We ran HSE on a substitutional vanadium impurity at the hafnium site in monoclinic hafnium dioxide (P21/c, no. 14) (ground-state structure at each charge state q) (remark: not checked against measurements) and found that its (0/−) CTL above the VBM is 2.45 eV, its ∂(ε(0/-1) − E_VBM)/∂P is 18 meV/GPa and its pressure coefficient of E_C − ε(0/-1) is -17 meV/GPa.
We ran r2SCAN on r2SCAN+rVV10 geometries on the reaction Si-C + CH3OH → Si-OCH3 + H-C of one molecule with one Si-C bond in hydrogenated amorphous silicon carbon nitride (SiCN:H) with 39 at.% H (model composition Si36N22C28H54) (minimum over the sampled bonds of this type) (remark: barely checked against measurements; the glass is a bond-switching model; probably about 0.2 eV too low, to judge by coupled cluster on molecules) and found that its transition state energy E_TS (referenced to the free gas and pristine glass) is 0.68 eV.
We ran ωB97M-V//ωB97X-D3(BJ) on gaseous Htriaz (name: 1,3-diisopropyltriazene) (remark: not checked against measurements; the ion is at best metastable) and found that its adiabatic ionization energy (rearranged cation) is 7.41 eV.
When an isolated W adatom on W(110) with in-surface Mn at a concentration of 1/4 ML is calculated with transition-state theory on RPBE with PBEsol's prefactor (remark: not checked against measurements; the added element's arrangement is assumed), the single-path hopping rate in the most favourable direction at 25 °C is 2.9e-09 s⁻¹, the single-path hopping rate in the most favourable direction at 100 °C is 4.5e-05 s⁻¹, the single-path hopping rate in the most favourable direction at 250 °C is 2.7 s⁻¹ and the single-path hopping rate in the most favourable direction at 400 °C is 1200 s⁻¹.
When the dissociation of adsorbed SiH3N(CH3)2 into adsorbed SiH2N(CH3)2 and H on the Co/Si-terminated CoSi(100) surface is calculated with r2SCAN+rVV10//rev-vdW-DF2 (remark: not checked against measurements; the slab's lower magnetic state isn't used), the ΔE_rxn (species adsorbed separately) is -0.38 eV.
When pyridine adsorbed on amorphous Al2O3 with 7.2 OH per nm² (molecular adsorption, coverage 0.90 nm⁻²) is calculated with RPA+rSE@PBEsol//r2SCAN+rVV10 (remark: not checked against measurements; one small patch, and a learned potential made the glass; the surface is metastable, as it has a lower form), the ΔE_ads (negative means binding) is -1.45 eV.
We ran r²SCAN on vacancy-compensated Ca-doped Pca2₁ ZrO2, Ca on 3.12% of cation sites and vacancies on 1.56% of O sites (one Zr31CaO63 quasi-random supercell as a single-domain (001) film, equibiaxial strain of +2%, Voigt axes set with 1 on the long axis and 3 on the polarization vector counted from the fluorite structure) (remark: not checked against measurements) and found that its C44 is 74 GPa, its C55 is 51 GPa and its C66 is 85 GPa.
When the gas-phase EI fragmentation WCl2Br3 + e⁻ → [WClBr3]⁺ + Cl + 2e⁻ is calculated with PBE0-D3(BJ)//ωB97X-D3(BJ) (remark: not checked against measurements), the 0 K thermochemical threshold energy is 10.57 eV.
We ran LAK on r2SCAN geometries on an O atom (bonded to 2 In, 1 Ga and 1 Zn; 3.09 Å from the defect) at interstitial H (charge +1; as a hydroxyl; nearest metals In at 2.3 Å, In at 2.6 Å, In at 2.7 Å, In at 2.7 Å and Ga at 3.0 Å) in In-Ga-Zn oxide (amorphous, 2:2:1 metal atomic ratio) (remark: such values missed their lab check; a learned potential made the glass; includes a lasting rearrangement of the glass) and found that its C_Q (e²qQ/h) of ¹⁷O is 1.41 MHz.
We ran GGA-PBEsol on monoclinic (P21/c) HfO2 with Y on 12.5% and Si on 6.25% of cation sites and compensating vacancies on 3.12% of O sites (unstressed, disorder represented by a single Hf26Y4Si2O62 quasirandom cell) and found that its average low-frequency dielectric constant at constant strain is 17.2, its lowest eigenvalue of the clamped static dielectric tensor is 15.0, its intermediate principal clamped static permittivity ε^S is 17.7 and its highest principal static k value at fixed strain is 19.0.
When splitting of chemisorbed CH3C(C)CH3 into adsorbed CH3C(C)CH2 and a hydrogen adatom on Al-terminated Al3Ti(110) is calculated with harmonic transition-state theory on RPBE//rev-vdW-DF2, the decadic logarithm of the forward rate coefficient in s⁻¹ at 200 °C is 1.9, the decadic logarithm of the forward rate coefficient in s⁻¹ at 300 °C is 3.9, the decadic logarithm of the forward rate coefficient in s⁻¹ at 400 °C is 5.3 and the log10(k_rev/s⁻¹) at 300 °C, per site at unit coverages is 8.0.
When interstitial O in amorphous Ga-Zn oxide (Ga:Zn = 1:5) (at a site where it rests at charge 0 as a peroxide ion, with O bonded to Zn at 2.03 Å, Zn at 2.04 Å, Zn at 2.06 Å, and O bonded to Zn at 1.93 Å, Zn at 2.10 Å) is calculated with HSE06 (relaxed in HSE06) (remark: a learned potential made the glass; not checked against measurements, and a related check on crystals missed; one site in one model), the (0/−) CTL below the CBM is 0.72 eV, the (−/2−) CTL below the CBM is 1.15 eV, the (0/2−) CTL above the VBM is 1.65 eV, the (0/−) CTL above the VBM is 1.87 eV and the (−/2−) CTL above the VBM is 1.44 eV.